Computed values

compound, symmetry, theory, bulk modulus K [GPa]
CoNi5Si3, Amm2, DFT (r2SCAN), 221
CuFeO(AsO4), C2/c, DFT (r2SCAN), 124